Simulation summary

At the HSE06 level, a (10-10)-oriented slab of Pt (about 10 Å thick, with Ag for the outermost Pt) shows an electron work function of 4.7 eV.
At the r²SCAN level, the Sr2Pd (100) surface (space group I4/mcm) (7.4 Å film) shows an electron work function of 2.5 eV.
At the r²SCAN level, the Mg2InN (11-20) surface (space group R-3m) (9.6 Å film) shows an electron work function of 3.8 eV.
At the TASK level, the Y3Te2Se (110) surface (space group I4/mmm) (11.8 Å film) shows an electron work function of 2.4 eV.